Simulation summary

Task: estimate the PBEsol on HSE06 geometries result for the gallium vacancy (V_Ga) in zinc-blende gallium arsenide (charge 0, spin 3/2, about C3v symmetry, nucleus: As with 3 Ga at 2.46 Å, with the most spin) (remark: not a gapped ground state in this method; rough, as it's sensitive to the k-mesh).
Answer: arsenic-75 quadrupolar coupling constant CQ 81.6 MHz